Computed values

orthorhombic Pt₂GeSi [Pmc2₁] by r2SCAN+SOC => formation enthalpy -0.5 eV atom⁻¹